compound, symmetry, system, functional, remark, result
BiSb3Te6, R3m, -, r2SCAN+rVV10, without LO-TO splitting, highest zone-center phonon frequency 171 cm⁻¹
cavoite (V₃CaO₇), -, -, r2SCAN+U, -, net magnetic moment 0.0 μB per atom
Sr4CrMoO8, C2/m, -, r2SCAN+U, -, energy above hull 0.0 meV/atom; density 5.44 g/cm³
ordered Cd₀.₅Zn₀.₅S, #122, -, r²SCAN, -, strongest Raman line 288 cm-1; strongest Raman line percent of area 37; strongest Raman line efficiency 100 ×10⁻⁹ per cm per sr; total Raman efficiency 280 ×10⁻⁹ per cm per sr; mean electronic permittivity 5.49
GaScZnO₄, #160, holes, HSE06+SOC, -, highest power factor over relaxation time (300 K) 13 ×10¹⁰ W/(m K² s); highest power factor over relaxation time (600 K) 31 ×10¹⁰ W/(m K² s); highest power factor over relaxation time (900 K) 48 ×10¹⁰ W/(m K² s)
ordered PtSe₀.₅S₁.₅, #12, absolute temperature 300 K, r2SCAN+rVV10, -, lattice thermal conductivity within one 100 nm grain (a) 12 W/(m K); lattice thermal conductivity within one 100 nm grain (b) 35 W/(m K); lattice thermal conductivity within one 100 nm grain (c) 26 W/(m K)
TaNbPt2, Cmmm, -, PBEsol+SOC, -, superconducting temperature at other mu star (0.10) 0.23 K; superconducting temperature at other mu star (0.16) 0.00 K
Ti₃La₂O₉, #2, holes, HSE06+SOC, -, highest power factor over relaxation time (300 K) 7.9 ×10¹⁰ W/(m K² s); highest power factor over relaxation time (600 K) 10 ×10¹⁰ W/(m K² s); highest power factor over relaxation time (900 K) 12 ×10¹⁰ W/(m K² s)